Simulation summary

[LC-ωPBE-D3(BJ)/SMD//B3LYP-D4] H3O⁺-promoted hydrolysis of the Ge–O bond of the SiGe oxide model cluster Ge(OH)3-OSiH3 in water, no further explicit waters, etchant at 1 mol/L, associative path (remark: this method missed its lab check; the change with temperature is unreliable; with so few waters the barrier may be far off): base-10 logarithm of the per-bond Eyring rate in s⁻¹ at 80 °C and an etchant concentration of 1 mol L⁻¹ = 3.5, base-10 logarithm of the per-bond Eyring rate in s⁻¹ at 160 °C and an etchant concentration of 1 mol L⁻¹ = 3.9
[r2SCAN-D4/SMD//B3LYP-D4] the aqueous cleavage of the Ta-N bond of TaO(OH)2-NHTaO(OH)2 (a cluster model of the oxidised surface of a nitride of Ta) by H3PO4, 3 further explicit waters, etchant at 1 mol/L, a path on which the metal first binds the new group (remark: this method missed its lab check; the change with temperature is unreliable; another path, with a much lower barrier, may be taken instead; rough, as its top isn't a saddle; the metal has fewer neighbors than in many solids, so may react far more easily than its film; the metal may hold too few waters; ωB97M-V's barriers on metals are below measured ones; forms with a further bridge, which can be much lower, were left out): base-10 logarithm of the per-bond Eyring rate in s⁻¹ at 80 °C and an etchant concentration of 1 mol L⁻¹ = 7.1, base-10 logarithm of the per-bond Eyring rate in s⁻¹ at 160 °C and an etchant concentration of 1 mol L⁻¹ = 8.4
[LC-ωPBE-D3(BJ)/SMD//B3LYP-D4] combined attack by H3PO4(aq) and H3O⁺(aq) on the SiON model cluster Si(OSiH3)(NH2)2-NHSiH3 with rupture of the Si–N bond, explicit solvation by 3 extra waters, 1 molar etchant in preassociated form, associative channel (remark: this method missed its lab check; the change with temperature is unreliable; probably overstates the barrier, as another protonated group would leave first; ωB97M-V's Si-N barriers are far below those from measured etch rates): log10 of the Eyring rate constant per bond (s⁻¹) at 80 °C and 1 M preassociated etchant = 6.7, log10 of the Eyring rate constant per bond (s⁻¹) at 160 °C and 1 M preassociated etchant = 8.0
[r2SCAN-D4/SMD//B3LYP-D4] cleavage of the Ti–O bond by aqueous H2PO4⁻ in the Ti(OH)3-OTi(OH)3 cluster model of TiO2, extra explicit waters: 3, etchant: 1 M, path: new group binds to the metal first (remark: this method missed its lab check; the change with temperature is unreliable; the metal has fewer neighbors than in many solids, so may react far more easily than its film; the metal may hold too few waters; ωB97M-V's barriers on metals are below measured ones; forms with a further bridge, which can be much lower, were left out): base-10 logarithm of the per-bond Eyring rate in s⁻¹ at 80 °C and an etchant concentration of 1 mol L⁻¹ = 4.3, base-10 logarithm of the per-bond Eyring rate in s⁻¹ at 160 °C and an etchant concentration of 1 mol L⁻¹ = 5.9
[PBE0-D3(BJ)/SMD//B3LYP-D4] aqueous H2O2 oxidation, with HCl participating, of the Ge–Si bond in a cluster mimicking SiGe (Ge(OH)3-SiH3), 3 extra waters included explicitly, relative to the preassociated etchant at 1 M, multistep oxidation path (remark: this method missed its lab check; the change with temperature is unreliable; ωB97M-V's barriers for Ge and SiGe are far above those from measured etch rates): log10 of the Eyring rate constant per bond (s⁻¹) at 80 °C and 1 M preassociated etchant = 1.8
[LC-ωPBE-D3(BJ)/SMD//B3LYP-D4] oxidation of the silicon model compound Si(SiH3)2F–H at the Si–H bond with ClO⁻ in water, with 3 extra water molecules treated explicitly, 1 mol L⁻¹ etchant, oxidation via a multistep mechanism (remark: this method missed its lab check; the change with temperature is unreliable; only the oxidant's O transfer was searched, and its Cl transfer may be much faster): base-10 logarithm of the per-bond Eyring rate in s⁻¹ at 80 °C and an etchant concentration of 1 mol L⁻¹ = -0.2
[ωB97M-V/C-PCM//B3LYP-D4] the aqueous cleavage of the Si-O bond of Si(OSiH3)(OH)2-OSiH3 (a cluster model of SiO2) by HF2⁻, 6 further explicit waters, etchant at 1 mol/L, associative path (remark: this method missed its lab check; the change with temperature is unreliable): base-10 logarithm of the per-bond Eyring rate in s⁻¹ at 80 °C and an etchant concentration of 1 mol L⁻¹ = 3.4
[ωB97M-V/SMD//B3LYP-D4] cleavage of the Sc–N bond by aqueous HF2⁻ in the Sc(OH)2(H2O)-NHSc(OH)2(H2O) cluster model of ScN, extra explicit waters: 3, etchant: 1 M, path: new group binds to the metal first (remark: this method missed its lab check; the change with temperature is unreliable; the metal has fewer neighbors than in many solids, so may react far more easily than its film; the metal may hold too few waters; ωB97M-V's barriers on metals are below measured ones; forms with a further bridge, which can be much lower, were left out): base-10 logarithm of the per-bond Eyring rate in s⁻¹ at 80 °C and an etchant concentration of 1 mol L⁻¹ = 5.8
[ωB97M-V/C-PCM//B3LYP-D4] the aqueous cleavage of the Si-N bond of Si(NH2)3-NH2 (a cluster model of silicon nitride) by OH⁻, 4 further explicit waters, etchant at 1 mol/L, associative path (remark: this method missed its lab check; the change with temperature is unreliable; ωB97M-V's Si-N barriers are far below those from measured etch rates): base-10 logarithm of the per-bond Eyring rate in s⁻¹ at 80 °C and an etchant concentration of 1 mol L⁻¹ = 0.9
[PBE0-D3(BJ)/SMD//B3LYP-D4] Si–H bond cleavage in the silicon cluster model Si(SiH3)3-H by HF2⁻ in aqueous solution, etchant 1 mol dm⁻³, 1 additional explicit solvent water, associative mechanism (remark: this method missed its lab check; the change with temperature is unreliable; rough, as its top isn't a saddle; with so few waters the barrier may be far off): base-10 logarithm of the per-bond Eyring rate in s⁻¹ at 80 °C and an etchant concentration of 1 mol L⁻¹ = -2.7
[LC-ωPBE-D3(BJ)/SMD//B3LYP-D4] the aqueous oxidation of the Si-H bond of Si-H at a corner of a ten-atom cage cut from silicon and capped with H, as on a (111) face (a cluster model of silicon) by H2O2 with HCl, 3 further explicit waters, etchant at 1 mol/L, its parts already together, one-step oxidation (remark: this method missed its lab check; the change with temperature is unreliable; B3LYP-D4 and ωB97M-V disagree, so the saddle may be misplaced): log10 of the Eyring rate constant per bond (s⁻¹) at 80 °C and 1 M preassociated etchant = -12.2
[ωB97M-V/C-PCM//B3LYP-D4] the aqueous cleavage of the Si-O bond of SiF3-OSi(OH)3 (a cluster model of SiO2) by H3PO4 with H3O⁺, 3 further explicit waters, etchant at 1 mol/L, its parts already together, associative path (remark: this method missed its lab check): log10 of the Eyring rate constant per bond (s⁻¹) at 25 °C and 1 M preassociated etchant = 0.8
[r2SCAN-D4/SMD//B3LYP-D4] wet chemical oxidation of the Si-Ge bond in SiGe (cluster model Si(GeH3)(OH)2-GeH3) by aqueous H2O2, with 2 extra water molecules treated explicitly, 1 mol L⁻¹ etchant, oxidation via a multistep mechanism (remark: this method missed its lab check; the change with temperature is unreliable; a lower path may exist; ωB97M-V's barriers for Ge and SiGe are far above those from measured etch rates): base-10 logarithm of the per-bond Eyring rate in s⁻¹ at 80 °C and an etchant concentration of 1 mol L⁻¹ = -1.4
[ωB97M-V/C-PCM//B3LYP-D4] aqueous cleavage of the In-O bond of In(OH)2(H2O)-OZn(OH)(H2O)2 (a cluster model of an oxide of In, Ga, Zn or Sn, such as IGZO or ITO) by water, neat H₂O, hydrolytic route, 3 added explicit H₂O (remark: this method missed its lab check; the change with temperature is unreliable; the metal has fewer neighbors than in many solids, so may react far more easily than its film; the metal may hold too few waters; ωB97M-V's barriers on metals are below measured ones; forms with a further bridge, which can be much lower, were left out): base-10 logarithm of the per-bond Eyring rate (s⁻¹) in neat water at 80 °C = 7.7, base-10 logarithm of the per-bond Eyring rate (s⁻¹) in neat water at 160 °C = 8.8
[PBE0-D3(BJ)/SMD//B3LYP-D4] cleavage of the Si–O bond in the Sn silicate model cluster SiF3-OSn(OH)3 by aqueous HF, plus 3 explicit H2O, etchant conc. 1 M, proceeding associatively (remark: this method missed its lab check; the change with temperature is unreliable; the metal has fewer neighbors than in many solids, so may react far more easily than its film; the metal may hold too few waters; forms with a further bridge, which can be much lower, were left out): base-10 logarithm of the per-bond Eyring rate in s⁻¹ at 80 °C and an etchant concentration of 1 mol L⁻¹ = 8.8
[ωB97M-V/SMD//B3LYP-D4] Ti–O bond cleavage in TiF3-OTi(OH)3 (a cluster model of TiO2) by HCl in aqueous solution, reactants plus 3 explicit H2O, preformed etchant complex conc. 1 M, incoming group attaches to the metal first (remark: this method missed its lab check; the metal has fewer neighbors than in many solids, so may react far more easily than its film; the metal may hold too few waters; ωB97M-V's barriers on metals are below measured ones; forms with a further bridge, which can be much lower, were left out): log10 of the Eyring rate constant per bond (s⁻¹) at 25 °C and 1 M preassociated etchant = 1.8
[ωB97M-V/C-PCM//B3LYP-D4] Al–O bond cleavage in Al(OH)F(H2O)-OAl(OH)2(H2O) (a cluster model of Al2O3) by HCl in aqueous solution, reactants plus 3 explicit H2O, preformed etchant complex conc. 1 M, incoming group attaches to the metal first (remark: this method missed its lab check; the change with temperature is unreliable; the metal has fewer neighbors than in many solids, so may react far more easily than its film; the metal may hold too few waters; ωB97M-V's barriers on metals are below measured ones; forms with a further bridge, which can be much lower, were left out): log10 of the Eyring rate constant per bond (s⁻¹) at 80 °C and 1 M preassociated etchant = 3.6
[LC-ωPBE-D3(BJ)/SMD//B3LYP-D4] reaction of F⁻ with the SiGe oxide cluster model Ge(OH)F2-OSiH3 that breaks the Ge–O bond in aqueous solution, plus 3 explicit H2O, etchant conc. 1 M, proceeding associatively (remark: this method missed its lab check; the change with temperature is unreliable): base-10 logarithm of the per-bond Eyring rate in s⁻¹ at 80 °C and an etchant concentration of 1 mol L⁻¹ = 7.1
[ωB97M-V/C-PCM//B3LYP-D4] Si nitride Si-N scission by H3PO4 (SiF3-NHSiF3 cluster, aqueous phase), plus 3 explicit H2O, etchant conc. 1 M, proceeding associatively (remark: this method missed its lab check; the change with temperature is unreliable; ωB97M-V's Si-N barriers are far below those from measured etch rates): base-10 logarithm of the per-bond Eyring rate in s⁻¹ at 80 °C and an etchant concentration of 1 mol L⁻¹ = 5.4, base-10 logarithm of the per-bond Eyring rate in s⁻¹ at 160 °C and an etchant concentration of 1 mol L⁻¹ = 5.0
[PBE0-D3(BJ)/SMD//B3LYP-D4] aqueous-phase Ge–O bond scission in the cluster model Ge(GeH3)(OH)2–OGeH3 of native GeOx, etchant HF, plus 3 explicit H2O, etchant conc. 1 M, proceeding associatively (remark: this method missed its lab check; the change with temperature is unreliable): base-10 logarithm of the per-bond Eyring rate in s⁻¹ at 80 °C and an etchant concentration of 1 mol L⁻¹ = 2.5
[r2SCAN-D4/SMD//B3LYP-D4] the aqueous cleavage of the Si-H bond of SiH(GeH3)2-H (a cluster model of SiGe) by HF2⁻ with NH4⁺, 3 further explicit waters, etchant at 1 mol/L, its parts already together, associative path (remark: this method missed its lab check; the change with temperature is unreliable): log10 of the Eyring rate constant per bond (s⁻¹) at 80 °C and 1 M preassociated etchant = 0.7
[LC-ωPBE-D3(BJ)/SMD//B3LYP-D4] GeH(SiH3)2-H + H2SO5 reaction (aqueous Ge-H oxidation, cluster model of SiGe), 3 extra explicit H2O, preassociated etchant at 1 mol/L, concerted oxidation (remark: this method missed its lab check; the change with temperature is unreliable; B3LYP-D4 and ωB97M-V disagree, so the saddle may be misplaced; ωB97M-V's barriers for Ge and SiGe are far above those from measured etch rates): log10 of the Eyring rate constant per bond (s⁻¹) at 80 °C and 1 M preassociated etchant = -10.1, log10 of the Eyring rate constant per bond (s⁻¹) at 130 °C and 1 M preassociated etchant = -8.3
[ωB97M-V/C-PCM//B3LYP-D4] the aqueous cleavage of the Sc-N bond of Sc(OH)F(H2O)-NHSc(OH)2(H2O) (a cluster model of ScN) by H3PO4, 3 further explicit waters, etchant at 1 mol/L, a path on which the metal first binds the new group (remark: this method missed its lab check; the change with temperature is unreliable; the metal has fewer neighbors than in many solids, so may react far more easily than its film; the metal may hold too few waters; ωB97M-V's barriers on metals are below measured ones; forms with a further bridge, which can be much lower, were left out): base-10 logarithm of the per-bond Eyring rate in s⁻¹ at 80 °C and an etchant concentration of 1 mol L⁻¹ = 4.6, base-10 logarithm of the per-bond Eyring rate in s⁻¹ at 160 °C and an etchant concentration of 1 mol L⁻¹ = 6.1
[LC-ωPBE-D3(BJ)/SMD//B3LYP-D4] Zr–O bond cleavage in Zr(OH)3-OZr(OH)3 (a cluster model of ZrO2) by H3PO4 in aqueous solution, extra explicit waters: 6, etchant: 1 M, path: new group binds to the metal first (remark: this method missed its lab check; the change with temperature is unreliable; the metal has fewer neighbors than in many solids, so may react far more easily than its film; the metal may hold too few waters; ωB97M-V's barriers on metals are below measured ones; forms with a further bridge, which can be much lower, were left out): base-10 logarithm of the per-bond Eyring rate in s⁻¹ at 80 °C and an etchant concentration of 1 mol L⁻¹ = 4.6, base-10 logarithm of the per-bond Eyring rate in s⁻¹ at 160 °C and an etchant concentration of 1 mol L⁻¹ = 6.3
[ωB97M-V/C-PCM//B3LYP-D4] Si–Si bond rupture in aqueous medium with F⁻ as the etching species (silicon represented by the cluster Si(SiH3)(OH)2–SiH3), plus 2 explicit H2O, etchant conc. 1 M, proceeding associatively (remark: this method missed its lab check; the change with temperature is unreliable): base-10 logarithm of the per-bond Eyring rate in s⁻¹ at 80 °C and an etchant concentration of 1 mol L⁻¹ = 7.7
[ωB97M-V/C-PCM//B3LYP-D4] Si nitride Si-N scission by HF (SiF3-NHSiH3 cluster, aqueous phase), plus 2 explicit H2O, etchant conc. 1 M, proceeding associatively (remark: this method missed its lab check; the change with temperature is unreliable; rough, as its top isn't a saddle; ωB97M-V's Si-N barriers are far below those from measured etch rates): base-10 logarithm of the per-bond Eyring rate in s⁻¹ at 80 °C and an etchant concentration of 1 mol L⁻¹ = 5.7
[PBE0-D3(BJ)/SMD//B3LYP-D4] the aqueous cleavage of the Si-N bond of Si(NHSiH3)2(NH2)-NHSiH3 (a cluster model of silicon nitride) by HO2⁻ (keeping its O-O bond), 3 further explicit waters, etchant at 1 mol/L, associative path (remark: this method missed its lab check; the change with temperature is unreliable; ωB97M-V's Si-N barriers are far below those from measured etch rates): base-10 logarithm of the per-bond Eyring rate in s⁻¹ at 80 °C and an etchant concentration of 1 mol L⁻¹ = 3.2
[r2SCAN-D4/SMD//B3LYP-D4] scission of the Si-N bond of Si(NHSiH3)(OH)2-NHSiH3 (a Si3N4 model cluster) by HF2⁻ in aqueous solution, plus 3 explicit H2O, etchant conc. 1 M, proceeding associatively (remark: this method missed its lab check; ωB97M-V's Si-N barriers are far below those from measured etch rates): base-10 logarithm of the per-bond Eyring rate in s⁻¹ at 25 °C and an etchant concentration of 1 mol L⁻¹ = 4.8
[DLPNO-CCSD(T)/CBS//B3LYP-D4 plus ωB97M-V/SMD solvation] aqueous cleavage of the Si-Sb bond of SiF3-SbH2 (a cluster model of antimony-doped silicon) by HF, plus 3 explicit H2O, etchant conc. 1 M, proceeding associatively (remark: this method missed its lab check; the change with temperature is unreliable): base-10 logarithm of the per-bond Eyring rate in s⁻¹ at 80 °C and an etchant concentration of 1 mol L⁻¹ = 0.1
[ωB97M-V/C-PCM//B3LYP-D4] wet chemical oxidation of the Ga-As bond in GaAs (cluster model Ga(OH)2(H2O)-AsH2) by aqueous H2O2, with 6 extra water molecules treated explicitly, 1 mol L⁻¹ etchant, oxidation via a multistep mechanism (remark: this method missed its lab check; the change with temperature is unreliable; probably too high, as this functional overestimates saddles with a long O-O bond; the metal has fewer neighbors than in many solids, so may react far more easily than its film; the metal may hold too few waters; ωB97M-V's barriers on metals are below measured ones): base-10 logarithm of the per-bond Eyring rate in s⁻¹ at 80 °C and an etchant concentration of 1 mol L⁻¹ = -4.4
[ωB97M-V/C-PCM//B3LYP-D4] aqueous cleavage of the Sn-O bond of Sn(OH)3-OSn(OH)2CH3 (a cluster model of a tin-oxo resist) by H2O2 (keeping its O-O bond), extra explicit waters: 3, etchant: 1 M, path: new group binds to the metal first (remark: this method missed its lab check; the change with temperature is unreliable; the metal has fewer neighbors than in many solids, so may react far more easily than its film; the metal may hold too few waters; ωB97M-V's barriers on metals are below measured ones; forms with a further bridge, which can be much lower, were left out): base-10 logarithm of the per-bond Eyring rate in s⁻¹ at 80 °C and an etchant concentration of 1 mol L⁻¹ = 6.0
[LC-ωPBE-D3(BJ)/SMD//B3LYP-D4] Si–Si bond cleavage by HF in water at the (100)-like SiH2-Si edge site of the H-terminated Si10 cage cluster, plus 3 explicit H2O, etchant conc. 1 M, proceeding associatively (remark: this method missed its lab check; the change with temperature is unreliable; rough, as its top isn't a saddle): base-10 logarithm of the per-bond Eyring rate in s⁻¹ at 80 °C and an etchant concentration of 1 mol L⁻¹ = -4.6